Computed values

## elementary step *NiF → *Ni + *F on the Si-terminated (111) surface of NiSi2
harmonic transition-state theory on optB88-vdW//rev-vdW-DF2 results
remark: the same calculation in rev-vdW-DF2 missed its lab check on barriers; the saddle is mainly another motion than the bond's breaking
log10 of the forward rate coefficient in s⁻¹ at 200 °C: 11.9
log10 of the forward rate coefficient in s⁻¹ at 300 °C: 11.9
log10 of the forward rate coefficient in s⁻¹ at 400 °C: 12.0
log₁₀(k_−1/s⁻¹), reverse step, per site with θ = 1 for each reacting adsorbate, T = 300 °C: -0.9

## am-HfO2 with a surface OH concentration of 6.7 per nm², O atom (bonded to C and Si; O-C 1.41 Å, O-Si 1.68 Å) of intact adsorbed Si(OEt)4, coverage 0.84 per nm²
PBEsol ΔSCF on r2SCAN+rVV10 geometries results
remark: its lab check passed, but had no case like this; one small patch, and a learned potential made the glass; a bond of the surface opens
O 1s binding energy (referenced to the vacuum level of the adsorbate-free surface, calibrated to one measured line): 536.52 eV
O 1s CLS relative to the substrate component: 2.01 eV

## one O2 molecule on free-standing monolayer 1H-MoS2 with one S vacancy in the upper face
rev-vdW-DF2 on r2SCAN+rVV10 geometries results
remark: r2SCAN+rVV10 missed its lab check on the few such cases measured; the molecule can also react with the sheet
adsorption energy (in its physisorption well on the upper side, negative if bound): -0.152 eV

## gas-phase reaction CoCp(CO)(SMe2) → CoCp(CO) + Me2S
PBE0-D3(BJ) results
remark: a ground state's spin is unsure
interatomic distance from cobalt to the sulfur atom of the leaving ligand in the reactant: 2.140 Å
total Mayer-Wiberg bond order to the leaving ligand: 0.52
inverse compliance constant of the breaking bond: 166 N/m
net charge on the dissociating ligand in the undissociated reactant from Bader analysis: 0.12 e
De to unrelaxed fragments: 97 kJ mol⁻¹

## amorphous InGaZnO4 (cooled at 270 K/ps), Ga atom (bonded to 4 O; to 5 O without the defect; 2.07 Å from the defect) at an O vacancy (charge +2; the missing O was bonded to 2 Ga and 1 Zn; nearest metals Ga at 2.1 Å, Ga at 2.7 Å, Zn at 2.7 Å, Ga at 3.4 Å and Zn at 3.9 Å)
DFT (r2SCAN) results
remark: not checked against measurements; a learned potential made the glass; without the cell's charged background, about 0.2 eV higher per unit of positive charge; with the core hole its sign may differ
initial-state Ga 1s core-level binding energy shift relative to the Ga average in the defect-free film: 0.09 eV
initial-state Ga 1s core-level shift (CLS) from the same atom's binding energy in the pristine structure: 0.37 eV

## Ir(111) + 3.9 F nm⁻² (terrace), etch step *IrF3 + *F → IrF4(g) (the Ir is an adatom, and takes F from the terrace), 1.02 nm² cell
r2SCAN+rVV10 results
remark: not checked against measurements; a higher saddle may lie on the way; a structure isn't fully relaxed
kinetic barrier: 0.77 eV
reverse activation barrier relative to the adsorbed products: 0.27 eV

## Ru(CH3)Cl(CO)3(ads) → RuCl(CO)3(ads) + CH3(ads) on Ru(0001)
rev-vdW-DF2 results
remark: this method puts whole depositions too far uphill
ΔrE for separately adsorbed species: -0.84 eV

## monoclinic ZrO2, Se_{O} defect, in its lowest form at each charge
DFT (r2SCAN) results
remark: not checked against measurements
lowest of the three principal elastic dipole components, charge +2, Fermi level pinned to the VBM (positive = lattice dilation): 12.1 eV
intermediate principal value of the elastic dipole tensor (positive = expansive) for charge state +2, Fermi level at the VBM: 14.9 eV
largest elastic dipole eigenvalue at charge +2, Fermi energy at the valence-band maximum (positive if the lattice expands): 17.3 eV

## wurtzite GaN [P6_3mc, No. 186], Si_{Ga}–N_{i} pair, charge 0, Cs symmetry, local vibrational mode: the highest of 11
DFT (r2SCAN) results
change in harmonic vibrational frequency on ¹⁵N labelling of the ¹⁴N atom of the defect: -25.3 1/cm
Δω_harm (²⁸Si→³⁰Si at defect Si): -3.4 1/cm
Δω_harm (¹⁴N → ¹⁵N, one N at 1.45 Å from the defect N): -9.2 1/cm

## F atom loss from gaseous OsO3F to form OsO3
CCSD(T)//ωB97X-D3(BJ) results
remark: not checked against measurements; some of this molecule's thresholds have a large triples correction
BDE at 0 K: 2.53 eV

## bare W(110), Ru atom (bonded to 7 C, and to W of the surface) of intact adsorbed tricarbonyl(2,3-dimethylbutadiene)ruthenium, coverage 0.88 per nm²
r2SCAN ΔSCF on r2SCAN+rVV10 geometries results
remark: its lab check passed, but had no case like this; its calibration, in a metal, may not carry over; at best metastable, as a reacted form is lower; less sure for a transition metal in a compound
Fermi-referenced Ru 3d5/2 XPS binding energy calibrated to a single measured peak: 280.78 eV

## c-CeO2(110) (fluorite, Fm-3m, free-standing slab, 8 cation layers), with 4 H2O taken up on each face per 42 Å² cell
r2SCAN on r2SCAN+rVV10 geometries results
remark: the same calculation in r2SCAN+rVV10 missed its lab check
surface energy σ (mean of both faces, relative to the crystal and free H2O at 0 K): -0.25 J m-2
energy of adsorption on the initially bare film, per H2O (negative when energetically favoured): -0.956 eV

## an isolated pair of neutral O and Ru atoms, lowest electronic state found, relative to the separate atoms
scalar-relativistic MP2 results
remark: not checked against measurements
interatomic potential at 0.3 Å: 2739.9 eV
interatomic potential at 0.35 Å: 1859.9 eV
interatomic potential at 0.4 Å: 1312.8 eV
interatomic potential at 0.45 Å: 956.1 eV
interatomic potential at 0.5 Å: 708.4 eV
interatomic potential at 0.6 Å: 385.8 eV

## wurtzite AlN with Y on 33.3% of the cation sites, (0001) film at 0% biaxial strain, one quasi-random Al32Y16N48 cell
DFT (PBEsol) results
remark: not checked against measurements
lattice constant a: 3.350 Å
lattice parameter c: 5.151 Å

## amorphous In-Ga-Zn oxide (In:Ga:Zn = 1:1:2), O atom (neighbours Zn at 1.90 Å (which has 4 O), Zn at 2.17 Å (5 O), In at 2.20 Å (4 O), In at 2.34 Å (6 O); 2.48 Å from the defect) at interstitial H (charge -1; as H on metal; nearest metals Zn at 1.8 Å, In at 1.9 Å, Zn at 2.9 Å, Ga at 3.0 Å and Zn at 3.2 Å)
HSE06 on r2SCAN geometries results
remark: such values missed their lab check; a learned potential made the glass; usually not the lowest form at this charge
¹⁷O QCC (C_Q): 3.04 MHz
EFG asymmetry parameter η: 0.24

## wurtzite AlN [P6_3mc, No. 186], P_{Al} defect, neutral, 1e20 defects/cm³, averaged over directions
PBEsol (partly with r2SCAN force constants) + T-matrix and Boltzmann transport results
remark: the same calculation in r2SCAN missed its lab check
thermal conductivity (lattice part, 200 K): 176 W m⁻¹ K⁻¹
thermal conductivity (lattice part, 400 K): 98.1 W m⁻¹ K⁻¹
thermal conductivity (lattice part, 600 K): 71.0 W m⁻¹ K⁻¹

## diamond cubic Si [Fd-3m, No. 227], Rh_{i} defect, net spin 2 μB at charge +1 and 1 μB at charge 0
HISS results
remark: such values missed their lab check
photoluminescence linewidth at 0 K for recombination of a conduction-band electron with the defect in charge state +1: 0.03 eV
FWHM at 0 K of the luminescence from hole capture by a centre of charge 0: 0.10 eV

## Al-doped Si3Ge (P-4m2, 2.08% of Si sites substituted, 7.5×10²⁰ cm⁻³), ordered alloy, periodic array of neutral dopants, site beside 2 Si and 2 Ge, at the undoped r2SCAN lattice, site symmetry mm2, no spin-orbit coupling
LAK on r2SCAN geometries results
remark: the same calculation in HSE06 missed its lab check; another form is close in energy, and other methods may prefer it
calculated shift in bandgap energy from the undoped to the doped crystal (host-like band edges): -0.056 eV

## Cu2Sc [I4/mmm, No. 139], (100) top surface, current in that plane and perpendicular to [010], single crystal with fully diffuse surfaces
r2SCAN + a Boltzmann size-effect model results
remark: not checked against measurements; its bulk resistivity comes from a calculation that missed its lab check
line resistivity at 295 K (5 nm CD, aspect ratio 1): 45.5 μΩ cm
line resistivity at 295 K (10 nm CD, aspect ratio 1): 30.3 μΩ cm
line resistivity at 295 K (20 nm CD, aspect ratio 1): 22.2 μΩ cm

## alpha-quartz SiO2 [P3221], Ir on Si's site, net spin 2 μB at charge +1 and 3 μB at charge 0, in a metastable form at charge +1
DD-r2SCAN + one-dimensional multiphonon theory with HSE06 coupling results
remark: from an extrapolated curve; such values missed their lab check badly, and real capture can be far faster
direct multiphonon-emission cross section for valence-band hole capture at 300 K, q = 0: 2.3e-20 cm²

## tetragonal Ni2BaAs2 [I4/mmm, No. 139], r2SCAN structure
hybrid DFT (HSE06) results
mean Fermi velocity vF: 6.27 ×10⁵ m/s

## bcc Mo, Y_{Mo} defect
DFT (PBEsol) results
remark: this method missed its lab check
trace of the relaxation volume tensor: 6.9 Å3
rate of change of formation energy with (110) in-plane biaxial tensile strain: -133 meV/%
dE_f/dε (uniaxial stress ∥ [100], tensile ε > 0): -59 meV/%

## Al(C2H5)(acac) adsorbed on the Al/Co-terminated (110) surface of CoAl, acac: acetylacetonate
rev-vdW-DF2 results
remark: this method missed its lab check; the program warned about an electronic state
formation energy (reference phases: Al(s), CH4(g), H2O(g), H2(g)): 2.75 eV

## SiH2I adsorbed on Ni-terminated δ-Ni2Si(100) (axes b < a < c)
r2SCAN+rVV10//rev-vdW-DF2 results
remark: the same calculation in rev-vdW-DF2 missed its lab check; a pose with a barely broken bond is lower; some starts fell apart, so it may be short-lived
ΔEf (vs. SiH4(g), HI(g), H2(g)): -3.35 eV